When a (001)-oriented rock-salt magnesium sulphide surface (film thickness 12.9 Å) is calculated with HSE06@PBE, the calculated direct band gap is 4.268 eV.
We ran BLYP on a tin atom occupying an aluminum lattice site (SnAl) in AlPO$_{4}$ (aluminium phosphate) (I$\bar{4}$) (sublattice concentration 1/5) and found that its calculated largest spacing between adjacent energy levels near the Fermi level is 3.262 eV and its calculated gap between the highest occupied and lowest unoccupied levels is 0.318 eV. Measurements on undoped AlPO4 (phase not stated) find an optical gap of 8.1 eV.
When a (10$\bar{1}$0)-oriented Zr$_{2}$AlN MAX phase surface (film thickness 5.6 Å) is calculated with GGA-PBEsol, the E$_{vac}$ − E$_{F}$ is 4.11 eV.
We ran PBE+D3 on the neutral silicon vacancy (VSi) in Si$_{2}$N$_{2}$O (disilicon dinitride oxide) (Cmc2$_{1}$) (30-atom supercell) and found that its total spin magnetic moment of the cell is 4 μ_B and its largest on-site spin moment is 0.606 μ_B.
When a (001)-oriented Ru$_{2}$Si surface (Pnma) (film thickness 14.8 Å) is calculated with GGA-PBEsol, the DOS within ~0.2 eV of E$_{F}$ is 0.835 states/eV per atom.
When a calcium atom occupying a lanthanum lattice site (CaLa) in LaIn$_{3}$ (Pm$\bar{3}$m) (sublattice concentration 1/8) is calculated with GGA-PBE, the DOS within ~0.4 eV of E$_{F}$ is 0.480 states/eV per atom.
When a (001)-oriented MnP-type palladium monogermanide surface (film thickness 12.4 Å) is calculated with GGA-PBEsol, the E$_{vac}$ − E$_{F}$ is 4.55 eV.
We ran PBE+D3(BJ) on the neutral tellurium vacancy (VTe) (site 1 of 6) in Sb$_{4}$Se$_{3}$Te$_{3}$ (Pm) (40-atom supercell) and found that its average displacement of first-nearest-neighbor atoms away from the defect site is -0.137 Å and its max. displacement of host atoms is 0.342 Å.
We ran GGA-PBE on F substituting for O in MgSiO3 (R3c) (1 in 24) and found that its total spin magnetic moment of the cell is 0.999 μ_B and its largest on-site spin moment is 0.320 μ_B.
We ran GGA-PBE on a (110)-oriented chalcopyrite copper aluminum sulfide surface (I$\bar{4}$2d) (film thickness 3.8 Å) and found that its IP is 5.92 eV.
We ran WC on a 2D form of Ge$_{4}$H (H → F in the outermost H layer) and found that its electron affinity is 6.70 eV.
We ran RPBE on a 2D form of AlNbN$_{2}$Br$_{2}$ (Pm) (2L) (remark: doubtful) and found that its IP is 5.41 eV.